We ran DFT-PBEsol on monoclinic Al₄As₃In₈P₆Sb₃ [Cm, no. 8] and found that its mixing energy relative to In₄Al₂P₃As₃ and In₄Al₂P₃Sb₃ in the P3m1 structure is 3.576 meV atom⁻¹.
We ran PET-OMat-S (machine-learned potential) on monoclinic Al₄As₅In₈P₆Sb [Cm, no. 8] and found that its mixing energy relative to In₄Al₂P₃As₃ and In₄Al₂P₃Sb₃ in the P3m1 structure is 4.069 meV atom⁻¹.